Simulation summary

| Compound | Symmetry | Case | Theory | E_f [eV] |
|---|---|---|---|---|
| intermetallic SrCu | No. 62 | neutral B interstitial defect, 32-site supercell, μ_Cu at the Cu-rich limit | DFT (PBEsol) | 1.35 |
| Ba2GaAl4Si3 | P-4m2 | neutral Ba vacancy, 30-atom cell, from the pure elements | MACE-MPA-0 (machine-learned potential) | 2.25 |
| cadmium mercury zinc selenide Cd₂HgZn₃Se₆ | No. 8 | neutral Se vacancy (next to 2 Cd and 2 Zn), 36-atom simulation cell, with respect to the elemental phases | DFT (r2SCAN) | 2.84 |
| intermetallic Au₁₂CuIn₃ | No. 38 | neutral In vacancy (site 2 of 2), 32-atom simulation cell, with respect to the elemental phases | r2SCAN+D3(BJ)-ATM | 1.18 |